{"formula": "a-Y0.45Nb0.29Hf0.26O1.92", "xc": "r2SCAN+rVV10", "remark": "a learned potential made the glass", "density [g/cm³]": 6.201, "Young's modulus [GPa]": 113, "mean coordination of the cations": 6.38, "mean bond length [Å]": 2.178, "formation energy [eV/atom]": -3.54}